Computed values

compound & case & functional & remark & result \\
\hline
amorphous In-Zn oxide (In:Zn = 2:1) & O atom (bonded to 4 In; 3.15 Å from the defect) at interstitial H (charge +1; as a hydroxyl; nearest metals In at 2.7 Å, In at 2.8 Å, Zn at 2.8 Å, In at 2.9 Å and In at 3.1 Å) & LAK on r2SCAN geometries & such values missed their lab check; a learned potential made the glass & quadrupole coupling C_Q of ¹⁷O 2.51 MHz \\
amorphous Ga-Zn-O with Ga:Zn = 5:1 & O atom (bonded to 3 Ga; 3.53 Å from the defect) at interstitial H (charge -1; as H on metal; nearest metals Ga at 1.6 Å, Ga at 1.6 Å, Ga at 2.9 Å, Ga at 3.0 Å and Ga at 3.3 Å) & r2SCAN meta-GGA & such values missed their lab check; a learned potential made the glass; usually not the lowest form at this charge & quadrupole coupling C_Q of ¹⁷O 4.88 MHz; field-gradient asymmetry η 0.72 \\
amorphous In-Ga-O with In:Ga = 2:1 & O atom (bonded to 1 In and 2 Ga; 3.06 Å from the defect) at an O vacancy holding one H (charge +1; as H on metal; the missing O was bonded to 2 In and 2 Ga; nearest metals Ga at 2.0 Å, In at 2.0 Å, In at 2.2 Å, Ga at 2.5 Å and Ga at 3.7 Å) & LAK on r2SCAN geometries & such values missed their lab check; a learned potential made the glass & quadrupole coupling C_Q of ¹⁷O 3.85 MHz \\
amorphous mixed oxide of indium, gallium and zinc in the atomic proportions 2:3:1 & O atom (bonded to 2 Ga and 1 Zn; 3.48 Å from the defect) at interstitial H (charge +1; as a hydroxyl; nearest metals Ga at 2.5 Å, In at 2.6 Å, Zn at 2.7 Å, In at 2.8 Å and Ga at 2.8 Å) & r2SCAN meta-GGA & such values missed their lab check; a learned potential made the glass & quadrupole coupling C_Q of ¹⁷O 5.62 MHz; field-gradient asymmetry η 0.66 \\